DFT results

Task: estimate the transition-state theory on r²SCAN+rVV10 result for the reaction Si-H* + ZrCl4 → Si-ZrCl3* + HCl (ligand exchange on a hydrogen-ended surface) on Si(100)-(2×1):H, one H per surface dimer atom (A = 1.18 nm² per surface cell) (remark: not checked against measurements; the products lie above the transition state).
Answer: log10[k(300 °C)/s⁻¹], starting from the adsorbed state -0.9 and log10[k(400 °C)/s⁻¹], starting from the adsorbed state 1.3

Q: What does transition-state theory on ωB97M-V//r²SCAN+rVV10 give for the reaction O-SiMe3* + GaMe3 → O-GaMe2* + SiMe4 (inhibitor's displacement; following O-H* + SiMe3(NMe2) → O-SiMe3* + HNMe2; the grafted Si is bonded to one O of the surface) on hydroxylated (101) surface of α-cristobalite SiO₂, 4.9 OH nm⁻², all single silanols (A = 1.63 nm² per surface cell) (remark: not checked against measurements)?
A: The log10[k(100 °C)/s⁻¹], starting from the adsorbed state is -23.3, the log10[k(200 °C)/s⁻¹], starting from the adsorbed state is -15.8, the log10[k(300 °C)/s⁻¹], starting from the adsorbed state is -11.0 and the log10[k(400 °C)/s⁻¹], starting from the adsorbed state is -7.6.

Q: What does transition-state theory on RPBE//r²SCAN+rVV10 give for the reaction Ge (adatom) + Si (top layer) → Ge (top layer) + Si (adatom) (an adatom's exchange into the top layer) on clean Si(001)-2×1, strained by −1.5% in its plane (2.29 nm² cell) (remark: not checked against measurements; a bare dimer is flat rather than buckled in some state; a spin crossing wasn't calculated; its electronic state is in doubt)?
A: The base-10 logarithm of the barrier-crossing rate constant in s⁻¹ at 400 °C is 3.7, the base-10 logarithm of the barrier-crossing rate constant in s⁻¹ at 600 °C is 5.8, the base-10 logarithm of the barrier-crossing rate constant in s⁻¹ at 800 °C is 7.2 and the base-10 logarithm of the barrier-crossing rate constant in s⁻¹ at 1000 °C is 8.1.